MoI4(ads) → MoI3(ads) + I(ads) on Mo(110) at a NH precoverage of 10.7 nm⁻², slab cell with a surface area of 1.12 nm²; optB88-vdW//rev-vdW-DF2 (remark: the same calculation in rev-vdW-DF2 missed its lab check on clean surfaces' barriers; the layer rearranges into a higher form than its reference, and a lower one may exist; the barrier may be far too high, as the path may not begin at the reactant's lowest pose); forward barrier Ea,fwd, referenced to the adsorbed reactant: 0.37 eV
the reaction Ni(CO)3* → Ni(CO)2* + CO* on Al-terminated Ni2Al3(10-11); r²SCAN+rVV10//rev-vdW-DF2 (remark: the same calculation in rev-vdW-DF2 missed its lab check; a bond is so stretched that an adsorbate may be little more than its pieces); forward barrier Ea,fwd, referenced to the adsorbed reactant: 0.33 eV
SiClF* → SiF* + Cl* on Co/Si-terminated CoSi2(110); r²SCAN+rVV10//rev-vdW-DF2 (remark: the same calculation in rev-vdW-DF2 missed its lab check); forward barrier Ea,fwd, referenced to the adsorbed reactant: 0.33 eV
transfer of one iodine atom from AlI3* to the surface, leaving AlI2*, on Al/Ir-terminated IrAl(110) at an initial coverage of 3.9 Al* per nm², slab cell with a surface area of 1.02 nm²; RPBE//rev-vdW-DF2 (remark: it may split as it lands); forward barrier Ea,fwd, referenced to the adsorbed reactant: 0.01 eV